DFT results

Crystal  System  Functional  Remark  ¹⁷O quadrupole coupling C_Q (eQV_zz/h) [MHz]  EFG asymmetry parameter η
amorphous InGaZnO4 (cooled at 270 K/ps)  O atom (neighbours Ga at 1.86 Å (which has 4 O), Zn at 1.96 Å (5 O), In at 2.22 Å (6 O), In at 2.30 Å (5 O); 1.55 Å from the defect) at an O vacancy (charge +2; the missing O was bonded to 3 In and 1 Zn; nearest metals In at 1.8 Å, Zn at 2.2 Å, In at 2.4 Å, In at 2.6 Å and Zn at 3.3 Å)  DFT-r2SCAN  such values missed their lab check; a learned potential made the glass; includes a lasting rearrangement of the glass; the sign means little, as η is near 1  -2.02  0.86